RhAs, (100)-oriented film, with a thickness of about 11 Å by LDA -> E$_{vac}$ − E$_{F}$ 5.16 eV
BaSF [C2/m] by HSE06 -> formation enthalpy -2.82 eV atom⁻¹
Sn$_{4}$S$_{6}$SeTe [R3m], neutral native tellurium interstitial, supercell size: 24 atoms, reference: pure elements by PET-MAD-S 1.6 (machine-learned potential) -> formation energy E$_{f}$ 1.69 eV
PdNiF$_{6}$ [R$\bar{3}$], nickel-site copper, 1 of 4 replaced by HSE06 (remark: doubtful) -> calculated largest E$_{g}$ near the Fermi energy 2.325 eV, calculated energy separation between the highest filled and lowest empty states 2.325 eV, net magnetic moment of the simulation cell (spin only) 5 Bohr magnetons, maximum atom-resolved spin moment 1.769 Bohr magnetons